crystal & space group & theory & volume [Å³/atom] \\
\hline
MgBa2Ge2O7 & P-421m & DFT-PBEsol & 16.1 \\